Calculated properties

cubic boron phosphide, arsenic interstitial, 1E20 defects/cc, defect charge +1, free-carrier scattering off; r2SCAN + T-matrix and Boltzmann transport (remark: this method missed its lab check on dopants that give free carriers); lattice thermal conductivity at 300 K (free paths limited by boundaries to 20 nm) 24.1 W/(m K); lattice thermal conductivity at 300 K (free paths limited by boundaries to 100 nm) 46.3 W/(m K); lattice thermal conductivity at 300 K (free paths limited by boundaries to 1000 nm) 65.0 W/(m K)
zinc-blende gallium arsenide (F-43m), gallium-site gold, neutral defect with 2 unpaired electrons, concentration 1 × 10²⁰ cm⁻³; HSE06 (partly with r2SCAN force constants) + T-matrix and Boltzmann transport (remark: the same calculation in r2SCAN missed its lab check; leaves out scattering by the defect's spin or reorientation; rough, as its electronic state depends on the k-points); lattice thermal conductivity at 300 K (free paths limited by boundaries to 20 nm) 5.23 W/(m K); lattice thermal conductivity at 300 K (free paths limited by boundaries to 100 nm) 8.96 W/(m K); lattice thermal conductivity at 300 K (free paths limited by boundaries to 1000 nm) 12.5 W/(m K)
ZnInGaO<sub>4</sub> (indium gallium zinc oxide) (R3m), zinc-site antimony, ordered supercell, q = +2, 1 unpaired e⁻, free carriers excluded as phonon scatterers, averaged over all directions; r2SCAN + T-matrix and Boltzmann transport (remark: this method missed its lab check on dopants that give free carriers; the defect's scattering is probably a little low; leaves out scattering by the defect's spin or reorientation; the real, disordered material conducts heat much less well); lattice thermal conductivity at 300 K (1e17 defects/cm³) 23.9 W/(m K); lattice thermal conductivity at 300 K (1e18 defects/cm³) 23.3 W/(m K); lattice thermal conductivity at 300 K (1e19 defects/cm³) 20.0 W/(m K); lattice thermal conductivity at 300 K (1e20 defects/cm³) 12.5 W/(m K); lattice thermal conductivity at 300 K (1e21 defects/cm³) 4.98 W/(m K)
cubic indium arsenide (F-43m), arsenic-site bromine, q = +2, no scattering by free electrons or holes; HSE06 (partly with r2SCAN force constants) + T-matrix and Boltzmann transport (remark: the same calculation in r2SCAN missed its lab check on dopants that give free carriers; the defect's scattering is probably a little low); lattice thermal conductivity at 300 K (1e17 defects/cm³) 27.2 W/(m K); lattice thermal conductivity at 300 K (1e18 defects/cm³) 26.7 W/(m K); lattice thermal conductivity at 300 K (1e19 defects/cm³) 23.3 W/(m K); lattice thermal conductivity at 300 K (1e20 defects/cm³) 13.6 W/(m K); lattice thermal conductivity at 300 K (1e21 defects/cm³) 5.85 W/(m K)
zinc-blende ZnTe, zinc-site phosphorus, 1E20 defects/cc, defect charge +1, free-carrier scattering off; PBEsol (partly with r2SCAN force constants) + T-matrix and Boltzmann transport (remark: the same calculation in r2SCAN missed its lab check on dopants that give free carriers; the defect's scattering is probably a little low; from a small supercell, whose images affect the defect strongly); lattice thermal conductivity at 300 K (with only the defect's force-constant change) 7.59 W/(m K)
α-Al2O3 (R-3c), C on O's site, neutral, 2 unpaired electrons, 1e20 defects/cm³; r2SCAN + T-matrix and Boltzmann transport (remark: this method missed its lab check; leaves out scattering by the defect's spin or reorientation); lattice thermal conductivity at 300 K (perpendicular to c) 36.6 W/(m K); lattice thermal conductivity at 300 K (along c) 37.9 W/(m K)
bixbyite In2O3 (Ia-3), Mn on In's site, C2-symmetric In site, charge +2, 2 unpaired electrons, no free-carrier scattering, 1e20 defects/cm³; PBEsol (partly with r2SCAN force constants) + T-matrix and Boltzmann transport (remark: the same calculation in r2SCAN missed its lab check on dopants that give free carriers; the defect's scattering is probably a little low; leaves out scattering by the defect's spin or reorientation); lattice thermal conductivity at 300 K (free paths limited by boundaries to 20 nm) 3.18 W/(m K); lattice thermal conductivity at 300 K (free paths limited by boundaries to 100 nm) 5.18 W/(m K); lattice thermal conductivity at 300 K (free paths limited by boundaries to 1000 nm) 8.76 W/(m K)
zinc-blende gallium antimonide (F-43m), copper interstitial, 1E20 defects/cc, defect charge +1, free-carrier scattering off; r2SCAN + T-matrix and Boltzmann transport (remark: this method missed its lab check on dopants that give free carriers; the defect's scattering is probably a little low); lattice thermal conductivity at 300 K (free paths limited by boundaries to 20 nm) 3.76 W/(m K); lattice thermal conductivity at 300 K (free paths limited by boundaries to 100 nm) 7.70 W/(m K); lattice thermal conductivity at 300 K (free paths limited by boundaries to 1000 nm) 15.1 W/(m K)